Q: What does r2SCAN meta-GGA give for Nb8TaTe in P2_1/c?
A: The atomic volume is 20.2 Å3/atom.

Q: What does r2SCAN meta-GGA give for NiLa2Si in Amm2?
A: The atomic volume is 24.2 Å3/atom.